First-principles data

compound  case  functional  remark  initial-state zinc 1s core-electron binding energy minus its mean value in the film without defects [eV]  Zn 1s BE shift (initial state only, same atom, defective minus pristine) [eV]
amorphous indium gallium zinc oxide with an atomic ratio of In:Ga:Zn = 4:2:3  Zn atom (bonded to 4 O; 3.52 Å from the defect) at an O vacancy with one H 2.2 Å away (charge -1; as H on metal; the missing O was bonded to 2 In and 2 Ga; the metals nearest to the vacant site are In at 1.5 Å, Zn at 1.7 Å, In at 2.3 Å, Ga at 2.8 Å and Ga at 3.7 Å)  r²SCAN  not checked against measurements; a learned potential made the glass; metals trap two of the electrons, and in HSE06 such forms are almost never as stable as charge +1; without the cell's charged background, about 0.2 eV higher per unit of positive charge; with the core hole its sign may differ  0.41  0.07